Crystal  Case  Method  Remark  Wavenumber of the soft transverse optical phonon polarised along b [cm-1]
defective CaTiO3 in the perovskite structure with 1 O vacancy and 2 Ti-site Y per 8 f.u.  lowest arrangement found, stress-free, space group P1, pseudocubic axes a ≤ b ≤ c  LDA  the same calculation in r2SCAN+rVV10 missed its lab check; the cell is polar, so this may be a frozen ferroelectric's response  118